triclinic sodium niobium oxide (NaNbO3) (No. 2) by DFT (r2SCAN) -> magnetic moment 0.00 Bohr magnetons per atom
trigonal BiSnBr (No. 156) by optB86b-vdW -> density ρ 5.82 g/cc
monoclinic SnAs2S (No. 11) by r2SCAN+rVV10 (remark: or more) -> maximum eigenvalue of the hole effective-mass tensor 50 mₑ
orthorhombic Li2VO2N (No. 36) by r2SCAN+rVV10 -> energy above the convex hull of competing phases 18 meV per atom, crystal binding energy relative to isolated atoms 5.16 eV/atom
orthorhombic AcGaO (No. 63) by r2SCAN+rVV10 -> minimum plasma energy over polarizations 0.51 eV, solar absorptivity of a planar surface 55 %, plasmonic figure of merit −ε′/ε″ at 1064 nm 1.85, R at 1064 nm 67 %, T_vis (daylight, 10 nm thick film) 49 %, difference in %R between polarizations (λ = 1064 nm) 67 points
orthorhombic La2ThGa (No. 63) by DFT (r2SCAN) -> volume 31.2 Å³/atom
cubic Fe3AlH (No. 221) by DFT (r2SCAN) -> theoretical E_gap 0.00 eV
wolframite-type magnesium tungsten oxide (No. 13) by hybrid DFT (HSE06) -> theoretical minimum direct band gap 4.95 eV; vs expt.: band gap = 4.06 eV (wolframite, direct, optical absorption)
tetragonal CaPtP (No. 109) by DFT-PBEsol -> magnetic moment 0.00 Bohr magnetons per atom
orthorhombic silver copper sulfide (AgCuS) (No. 63) by hybrid DFT (HSE06) -> magnetic moment 0.00 Bohr magnetons per atom
hexagonal scandium monoselenide (ScSe) (No. 194) by phonons alone in r2SCAN, at 300 K -> r2SCAN electron mean free path at 300 K 5.1 nm
monoclinic bismuth tantalate (BiTaO4) (No. 14) by DFT (r2SCAN) -> formation enthalpy -2.41 eV/atom